First-principles data

compound & case & functional & remark & quadrupole coupling C_Q of ²H [MHz] & field-gradient asymmetry η \\
\hline
amorphous In-Ga-Zn oxide (In:Ga:Zn = 2:1:3) & H atom (neighbours In at 1.80 Å (which has 4 O), In at 2.27 Å (5 O); nearest O at 2.39 and 2.64 Å) at an O vacancy holding one H (charge -1; as H on metal; the missing O was bonded to 3 In and 1 Zn; nearest metals In at 2.0 Å, Zn at 2.4 Å, In at 2.4 Å, In at 2.5 Å and Zn at 2.9 Å) & DFT-r2SCAN & such values missed their lab check, which had only other elements; a learned potential made the glass; metals trap two of the electrons, and in HSE06 such forms are almost never as stable as charge +1; includes a lasting rearrangement of the glass & 0.047 & 0.23 \\